Calculated properties

## wurtzite GaN co-doped with Zn (16.7% of cation sites) and Zr (16.7% of cation sites), (0001) growth plane, +2% biaxial strain, disorder represented by a single quasi-random Ga$_{32}$Zn$_8$Zr$_8$N$_{48}$ supercell
r2SCAN+rVV10 results
remark: not checked against measurements
kt2 (electromechanical coupling): 12.9 %